{"compound": "gas-phase electron-impact dissociative ionization LaBr2(NH2) + e⁻ → NH2⁺ + LaBr2 + 2e⁻", "method": "PBE0-D3(BJ)//ωB97X-D3(BJ)", "remark": "not checked against measurements", "thermochemical reaction threshold ΔE(0 K) [eV]": 15.23}
{"compound": "InGaZnO4 (amorphous)", "system": "O atom (bonded to 1 In, 1 Ga and 1 Zn; 2.55 Å from the defect) at interstitial H (charge -1; as H on metal; nearest metals Zn at 1.6 Å, Ga at 1.9 Å, Zn at 2.7 Å, Zn at 3.0 Å and Zn at 3.6 Å)", "method": "HSE06 on r2SCAN geometries", "remark": "such values missed their lab check; a learned potential made the glass; usually not the lowest form at this charge", "oxygen-17 quadrupolar coupling C_Q [MHz]": 4.73}
{"compound": "an adlayer of SiH on Si-terminated C54-TiSi2(111)", "system": "1.36 nm² cell", "method": "RPBE//rev-vdW-DF2", "remark": "not checked against measurements; the surface itself rearranges", "E_form per adsorbate (mean, 6.6 nm⁻², reference states SiH4(g), H2(g)) [eV]": -0.05, "E_form per adsorbate (mean, 8.8 nm⁻², reference states SiH4(g), H2(g)) [eV]": -0.05, "E_form per adsorbate (mean, 11.0 nm⁻², reference states SiH4(g), H2(g)) [eV]": 0.05, "E_form per adsorbate (mean, 13.2 nm⁻², reference states SiH4(g), H2(g)) [eV]": 0.19}
{"compound": "rock-salt MgO supercell with 4 of its 16 Mg atoms replaced by Ba", "system": "single quasirandom supercell, lattice fixed at its zero-stress parameters, P1 symmetry, a ≤ b ≤ c in pseudocubic notation, single-domain state at 0 K", "method": "DFT (PBEsol)", "remark": "not checked against measurements; the rock-salt cell is probably only metastable; the rock-salt cell is partly reconstructed; r2SCAN+rVV10 misses the rise in permittivity seen in real (Be,Mg)O films", "secant permittivity along a between ±1 MV/cm": 17.1, "induced polarization along the a axis at 1 MV/cm for the stiffer field polarity [μC/cm²]": 1.40, "stored energy density at 1 MV/cm along a (stiffer field polarity) [J/cm³]": 0.70, "polarization change ΔP along a under 1 MV/cm applied in the dielectrically softer sense [μC/cm²]": 1.44, "ESD at 1 MV/cm along a (softer bias polarity) [J/cm³]": 0.72}
{"compound": "an SnS-type monolayer of SnTe", "system": "at -1% biaxial strain, relaxed from a polar start", "method": "r2SCAN meta-GGA", "remark": "not checked against measurements", "VBM relative to the vacuum level above [eV]": -4.131, "CB edge position vs. top vacuum level [eV]": -3.288}
{"compound": "AlMe3 adsorbed on bare Cu2O(111)", "system": "associative (non-dissociative) adsorption at 0.81 nm⁻²", "method": "RPBE-D3//r2SCAN+rVV10", "remark": "not checked against measurements; at best metastable, as a reacted form is lower in r2SCAN+rVV10", "adsorption energy with respect to half a free trimethylaluminum dimer [eV]": -1.94}
{"compound": "clean W(110) surface", "system": "reaction AlMe3 → C3H8Al* + H* (by C-H scission; AlMe3 = trimethylaluminium) at a full inhibitor layer of acetic acid (bound by AcOH → C2H3O2* + ½ H2; 7.4 per nm²), surface cell area 1.48 nm², p = 10 Pa", "method": "transition-state theory on optB88-vdW//r2SCAN+rVV10", "remark": "not checked against measurements; the inhibitors move aside, over an unknown barrier; with estimated vibrations", "common logarithm of the forward reaction rate coefficient (per second, from the adsorbed state) at 250 °C": -23.8}
{"compound": "interstitial Au in amorphous TiN", "system": "largest-void insertion with ionic relaxation, mean of the per-site values", "method": "r2SCAN meta-GGA", "remark": "a learned potential made the glass", "Bader partial charge of gold at rest, not at the saddle point [e]": -1.04, "QTAIM atomic volume of Au at the equilibrium position [Å^3]": 23.9, "atomic magnetic moment of Au at a local energy minimum [Bohr magnetons]": 0.0, "nearest-neighbor distance of Au in the relaxed structure [Å]": 2.31}
{"compound": "a-In–Ga–Zn–O with cation ratio In:Ga:Zn = 1:1:2", "system": "Zn atom (bonded to 5 O; 2.45 Å from the defect) at interstitial H (charge -1; as a hydroxyl; nearest metals Zn at 2.3 Å, Zn at 2.5 Å, Zn at 2.6 Å, In at 2.9 Å and Zn at 2.9 Å)", "method": "r2SCAN meta-GGA", "remark": "such values missed their lab check; a learned potential made the glass; it may ionize in a larger cell; metals trap two of the electrons, and in HSE06 such forms are almost never as stable as charge +1; includes a lasting rearrangement of the glass", "nuclear quadrupole coupling constant C_Q of ⁶⁷Zn [MHz]": -11.8, "ηQ": 0.40}
{"compound": "C", "space_group": "Fd-3m, cubic", "system": "substitutional B atom, most favourable atomic arrangement for each defect charge", "method": "HSE06 hybrid DFT", "variation in defect formation energy with Fermi level at the top of the valence band, charge state -1, isotropic volume change of -1.5% [meV]": 79, "variation in defect formation energy with Fermi level at the top of the valence band, charge state -1, isotropic volume change of +1.5% [meV]": -80, "formation energy at -2% (001) biaxial strain relative to the unstrained crystal, charge state -1, Fermi level at the valence band maximum [meV]": 40, "formation energy at +2% (001) biaxial strain relative to the unstrained crystal, charge state -1, Fermi level at the valence band maximum [meV]": -440, "formation energy change ΔE_form at the VBM for defect charge -1 (uniaxial stress ∥ [110], -1% strain) [meV]": -6, "formation energy change ΔE_form at the VBM for defect charge -1 (uniaxial stress ∥ [110], +1% strain) [meV]": -109}
{"compound": "a-In–Ga–Zn–O with cation ratio In:Ga:Zn = 4:1:1", "system": "H atom (neighbours In at 2.02 Å (which has 5 O), In at 2.14 Å (5 O), In at 2.30 Å (5 O); nearest O at 2.47 and 2.59 Å) at an O vacancy holding one H (charge +1; as H on metal; the missing O was bonded to 3 In and 1 Ga; nearest metals In at 2.2 Å, In at 2.2 Å, In at 2.3 Å, Ga at 2.4 Å and In at 3.1 Å)", "method": "HSE06 on r2SCAN geometries", "remark": "such values missed their lab check, which had only other elements; a learned potential made the glass", "electric quadrupole coupling constant C_Q of the ²H nucleus [MHz]": 0.025, "ηQ": 0.51}
{"compound": "Cl/Si(100) at a coverage of 3.4 nm⁻² (substrate initially bare with p(2×2) buckled dimers)", "system": "recoil ejection of Cl from the surface, outermost Cl coordinated to 1 Si of the surface, one run after a 5.085 eV kick straight out along the normal, lateral cell area 1.18 nm², 0 K", "method": "r2SCAN molecular dynamics", "Cl rise (t = 10.14 fs) [Å]": 0.51, "Cl rise (t = 22.5 fs) [Å]": 1.04, "Cl rise (t = 37.86 fs) [Å]": 1.57, "Cl rise (t = 57.89 fs) [Å]": 2.08, "Cl rise (t = 81.65 fs) [Å]": 2.56}